DFT results

According to PBEsol on rescaled r²SCAN geometries, the H interstitial in Al1 Ni3 [Pm-3m] (ground-state configuration, H adjacent to 6 Ni, H<sub>2</sub> gas as the H reservoir) (remark: not checked against measurements; run without spin, though r2SCAN would give the crystal moments) has a solution energy E<sub>sol</sub> excluding zero-point energy of -0.69 eV and a ΔE<sub>sol</sub> (with r2SCAN ZPE correction) of -0.66 eV.
According to PBEsol on rescaled r²SCAN geometries, H bound to the Si vacancy in Si2 Zr1 [Cmcm] (lowest-energy Si site, H coordinated by 2 Zr and 2 Si, vacancy formation energy included, H referenced to H<sub>2</sub> gas and Si to the pure element) (remark: not checked against measurements) has a solution energy E<sub>sol</sub> excluding zero-point energy of 1.13 eV and a ΔE<sub>sol</sub> (with r2SCAN ZPE correction) of 1.15 eV.
According to r²SCAN+rVV10 on rescaled r²SCAN geometries, the S interstitial in Al1 Ti1 [P4/mmm] (S incorporated from H<sub>2</sub>S with loss of H<sub>2</sub>, at its preferred site coordinated to 4 Ti and 2 Al) (remark: not checked against measurements; run without spin, though r2SCAN would give the crystal moments) has a solution energy E<sub>sol</sub> excluding zero-point energy of 0.47 eV and a ΔE<sub>sol</sub> (with r2SCAN ZPE correction) of 0.40 eV.
At the r²SCAN+rVV10 on rescaled r²SCAN geometries level, P bound to the Al vacancy in Al1 Ni1 [Pm-3m] (P coordination: 8 Ni + 6 Al, incl. E<sub>f</sub> of the Al vacancy, μ_P from P2(g), μ_Al from elemental Al) (remark: not checked against measurements) shows a solution energy E<sub>sol</sub> excluding zero-point energy of 0.00 eV and a ΔE<sub>sol</sub> (with r2SCAN ZPE correction) of 0.02 eV.
At the DD-PBE0 on r²SCAN geometries level, Sb dissolved interstitially in a-SiCN:H with 39% H (in charge state +3, E<sub>F</sub> = (E<sub>VBM</sub> + E<sub>CBM</sub>)/2, averaged over the most favourable site per cell) (remark: not checked against measurements; the glass is a bond-switching model; the glass settled further in some cells) shows an insertion energy relative to an isolated Sb atom of 4.33 eV.
According to r²SCAN+rVV10, one He atom in non-crystalline GeS<sub>2</sub> (guest in the most stable position of one cell, its centre 3.34 Å from the nearest atom of the empty glass, nearest guest–host pair He–Ge at 3.36 Å) (remark: not checked against measurements; a learned potential made the glass) has an E<sub>sol</sub> (vs. free gas, < 0 if bound) of -0.02 eV and a zero-point vibrational energy (ZPVE) correction to the solution energy of 0.02 eV.
According to r2SCAN meta-GGA, an Al atom inserted into amorphous ZnSnO<sub>3</sub> (in charge state +3, E<sub>F</sub> = (E<sub>VBM</sub> + E<sub>CBM</sub>)/2, averaged over the most favourable site per cell) (remark: not checked against measurements; a learned potential made the glass) has an insertion energy relative to bulk Al of -6.45 eV and an insertion energy relative to an isolated Al atom of -10.03 eV.
According to PBE0-D3(BJ) on r²SCAN+rVV10 geometries, one HCl molecule in a-SiO<sub>2</sub> with OH:Si = 1:6 (Si<sub>36</sub>O<sub>75</sub>H<sub>6</sub> cell) (guest in the most stable position of one cell, its centre 2.79 Å from the nearest atom of the empty glass, nearest guest–host pair H–O at 1.69 Å) (remark: not checked against measurements; the glass is a bond-switching model) has an E<sub>sol</sub> (vs. free gas, < 0 if bound) of -0.40 eV.
At the PBEsol on r²SCAN geometries level, substitutional Co on the vanadium site in Al1 C1 V2 [P6<sub>3</sub>/mmc] (remark: not checked against measurements) shows a solution energy of Co relative to bulk Co and bulk V of 1.53 eV.
According to DD-PBE0 on r²SCAN geometries, an extra Zn atom in amorphous SiO2 with one OH group to six Si (charge +2, Fermi level at mid-gap, mean over cells' lowest sites) (remark: not checked against measurements; the glass is a bond-switching model) has an insertion energy relative to an isolated Zn atom of -0.89 eV.
At the r2SCAN meta-GGA level, an extra Al atom in amorphous Ru50Ta50 (relaxed from the largest voids, mean over sites) (remark: not checked against measurements; a learned potential made the glass) shows an insertion energy relative to bulk Al of -0.41 eV and a saddle-point solution energy of the lowest-barrier hop vs. bulk Al of 0.97 eV.
At the r2SCAN meta-GGA level, one excess Na atom in amorphous Si-rich silicon nitride (SiN) hydrogenated to 13 at.% H (in charge state +1, E<sub>F</sub> = (E<sub>VBM</sub> + E<sub>CBM</sub>)/2, averaged over the most favourable site per cell) (remark: not checked against measurements; the glass is a bond-switching model) shows an insertion energy relative to bulk Na of -0.80 eV and an insertion energy relative to an isolated Na atom of -1.87 eV.
According to RPBE on rescaled r²SCAN geometries, F bound to the Ti vacancy in Al1 N2 Ti1 [I4<sub>1</sub>/amd] (F next to 2 Ti and 5 N and 1 Al, one Al atom moved from its own site to a site of Ti, including the vacancy's formation, F taken from HF with release of H2, removed Ti referred to the pure element) (remark: not checked against measurements) has a solution energy E<sub>sol</sub> excluding zero-point energy of 5.63 eV and a ΔE<sub>sol</sub> (with r2SCAN ZPE correction) of 5.60 eV.
According to HSE06 on r²SCAN geometries, a single Ga impurity atom in a bond-switched amorphous SiO<sub>2</sub> network at ordinary density (in charge state +3, E<sub>F</sub> = (E<sub>VBM</sub> + E<sub>CBM</sub>)/2, averaged over the most favourable site per cell) (remark: not checked against measurements; the glass is a bond-switching model) has an insertion energy relative to an isolated Ga atom of 3.59 eV.
At the PBE0-D3(BJ) on r²SCAN+rVV10 geometries level, one CO2 molecule in densified form of amorphous SiO<sub>2</sub> (guest in the most stable position of one cell, its centre 2.48 Å from the nearest atom of the empty glass, nearest guest–host pair C–O at 2.58 Å) (remark: not checked against measurements; the glass is a bond-switching model) shows an E<sub>sol</sub> (vs. free gas, < 0 if bound) of 0.05 eV.
At the rev-vdW-DF2 on r²SCAN+rVV10 geometries level, one Cl2 molecule in amorphous silicon oxycarbide with 9% C and no H (modelled as Si42C10O64) (at one cell's lowest site, centred 3.33 Å from the nearest atom of the undisturbed glass, closest contact Cl to O 2.76 Å) (remark: not checked against measurements; the glass is a bond-switching model; for the intact gas, which may also react with the glass) shows an E<sub>sol</sub> (vs. free gas, < 0 if bound) of -0.56 eV.
According to PBEsol on r²SCAN geometries, Ti on Al's site in RuAl [Pm-3m] (rich limits set by the pure elements or spontaneous vacancies, ignoring other compounds) (remark: not checked against measurements) has a dissolution energy of Ti from bulk Ti (Ru-rich) of -1.84 eV and a dissolution energy of Ti from bulk Ti (Al-rich) of -0.58 eV.
At the optB86b-vdW on r²SCAN geometries level, Mn on Si's site in CoSi2 [Fm-3m] (rich limits set by the pure elements or spontaneous vacancies, ignoring other compounds) (remark: not checked against measurements) shows a dissolution energy of Mn from bulk Mn (Co-rich) of 0.08 eV and a dissolution energy of Mn from bulk Mn (Si-rich) of 0.75 eV.
According to r2SCAN meta-GGA, interstitial He in TaN [P-6m2] (most stable site, He next to 3 N and 6 Ta, He taken from He gas) (remark: not checked against measurements) has a solution energy E<sub>sol</sub> excluding zero-point energy of 5.15 eV and a ZPE-corrected solution energy of 5.31 eV.
At the r²SCAN+rVV10 on rescaled r²SCAN geometries level, F bound to the Ir vacancy in Ir1 O2 [P4<sub>2</sub>/mnm] (F next to 2 Ir and 1 O, host O displaced off the lattice sites, including the vacancy's formation, F taken from F2 gas, removed Ir referred to the pure element) (remark: not checked against measurements) shows a solution energy E<sub>sol</sub> excluding zero-point energy of 4.39 eV and a ΔE<sub>sol</sub> (with r2SCAN ZPE correction) of 4.43 eV.
At the PBEsol on rescaled r²SCAN geometries level, N trapped at a vacancy of Rh in RhSi [Pnma] (N next to 3 Si and 1 Rh, including the vacancy's formation, N taken from N2 gas, removed Rh referred to the pure element) (remark: not checked against measurements) shows a solution energy E<sub>sol</sub> excluding zero-point energy of 2.76 eV and a ΔE<sub>sol</sub> (with r2SCAN ZPE correction) of 2.79 eV.
At the optB86b-vdW on r²SCAN geometries level, the Si interstitial in C1 W1 [P-6m2] (remark: not checked against measurements) shows an E<sub>sol</sub>(Si) vs. bulk Si of 5.67 eV.
At the r²SCAN+rVV10 on rescaled r²SCAN geometries level, C bound to the Al vacancy in Al3 Ti1 [I4/mmm] (the lowest of the inequivalent Al sites, C next to 2 Ti and 3 Al, including the vacancy's formation, C taken from diamond, removed Al referred to the pure element) (remark: not checked against measurements) shows a solution energy E<sub>sol</sub> excluding zero-point energy of 2.44 eV.
According to RPBE on r²SCAN geometries, the Co interstitial in Al1 N1 Ti2 [P6<sub>3</sub>/mmc] (remark: not checked against measurements) has an E<sub>sol</sub>(Co) vs. bulk Co of 1.25 eV.